Computed values

Task: estimate the DFT-r2SCAN result for lateral In diffusion within the coincidence-lattice interface of Ir(111) on Ti-terminated TiN(111) (16:13 lattice match, 13.9° rotation, strains of 0.8% and 0.8% in TiN) (remark: this method missed its lab check; an idealized interface; metastable, as the host can rebuild around the defect).
Answer: segregation energy from its most stable site in bulk Ir (negative if bound) -0.41 eV